Simulation summary

HfTiAg2(110) surface [P4mm], film 7.1 angstroms in thickness
functional: HSE06
E_vac − E_F: 4.3 eV

TaWCN(11-20) surface [P-6m2], film 7.3 angstroms in thickness
functional: HSE06
E_vac − E_F: 4.7 eV

1T-CrTe2 [P-3m1], two-dimensional (2D) nanosheet, 1L
functional: rev-vdW-DF2
E_vac − E_F: 5.3 eV

HfAuAg [P4/nmm], (100) surface, 5.1 Å film
functional: HISS+SOC
E_vac − E_F: 3.9 eV

Ta2W3Mo2, slab model of the (10-11) surface, thickness ≈ 11 Å, indices referred to the ordered cell
functional: LDA
E_vac − E_F: 3.7 eV

ZrTaC2 [P4/nmm], (101) surface, 9.1 Å film
functional: HLE17
remark: doubtful: the run may have ended in a false, metastable or unconverged electronic or spin state
E_vac − E_F: 4.3 eV

CaY2Ru [P4/mmm], (110) surface, 12.0 Å film
functional: rev-vdW-DF2
E_vac − E_F: 3.2 eV

NbW2Mo4(100) surface [I4mm], film 6.3 angstroms in thickness
functional: HSE06
remark: doubtful: the cells may differ in a second way, such as a distortion that only some of them made, so their differences needn't come from the stated change
E_vac − E_F: 3.9 eV

B3N2As(100) surface [I-4m2], film 4.2 angstroms in thickness
functional: PBEsol+D3(BJ)
remark: doubtful
E_vac − E_F: 4.9 eV

Ta3V2C5 [C2/m], (100) surface, 13.3 Å film
functional: PBEsol
E_vac − E_F: 4.3 eV

PdAg4Sn [C2/m], (010) surface, 6.4 Å film
functional: HSE06
E_vac − E_F: 4.2 eV

MoVTe4 [Cm], sheet, 1 layer
functional: LDA
remark: doubtful
E_vac − E_F: 5.0 eV

MnCuGa(11-20) surface [P-6m2], film 10.2 angstroms in thickness
functional: HSEsol
remark: doubtful
E_vac − E_F: 4.6 eV

TaNb2Co9, (0001) film, about 12 Å thick (on the ordered crystal's own axes), with Al for the outermost Co
functional: r2SCAN
remark: doubtful
E_vac − E_F: 4.3 eV

Ba2SrAu6(10-10) surface [P6/mmm], film 14.3 angstroms in thickness
functional: PBEsol
E_vac − E_F: 3.3 eV

Rh5Zn4Si(110) surface [P4/mmm], film 8.3 angstroms in thickness
functional: HSE06
E_vac − E_F: 4.7 eV